Rh₃Si₂ (P3̄m1), (0001) face, 5.0 Å thick layer
functional: optB88-vdW
remark: doubtful: it includes the strain energy of another functional's geometry
surface energy per unit area: 1.8 J m⁻²

ordered Zr₀.₅Ti₀.₅N (R3̄m), (112̄0) face, 7.8 Å thick layer
functional: optB88-vdW
remark: doubtful: it includes the strain energy of another functional's geometry
surface energy per unit area: 3.0 J m⁻²